Computed values

formula & symmetry & theory & result \\
\hline
Hf4Ta2AlC5 & P-62m & DFT (r2SCAN) & compression modulus 226 GPa \\
GaAsSb (Sb fraction 0.625)/In0.25Al0.75As0.875Sb0.125 heterojunction, coherently strained to (001)-oriented InP & - & HSE06 with spin–orbit coupling & CBO (In0.25Al0.75As0.875Sb0.125 relative to GaAs0.375Sb0.625) 0.269 eV; VBO (GaAs0.375Sb0.625 relative to In0.25Al0.75As0.875Sb0.125) 0.738 eV; computed bandgap of GaAs0.375Sb0.625 0.648 eV; computed bandgap of In0.25Al0.75As0.875Sb0.125 1.66 eV \\
GaInTeO6 & P42nm & r2SCAN+rVV10 & total magnetic moment per atom 0.00 μB/atom \\
P4mm BaTiO3(100) on R-3m Ba3P2O8(0001) & - & r2SCAN+rVV10 & work of separation (WoS) 0.720 J m⁻²; shortest nearest-neighbor distance across the interface 2.09 angstrom; interfacial dipole shift 2.92 eV \\